Simulation summary

When Si: silicon with 2 B added and 4 Si removed, in charge state −1, structure 203e9a is calculated with r2SCAN meta-GGA, the energy relative to the starting structure is -4.10 eV.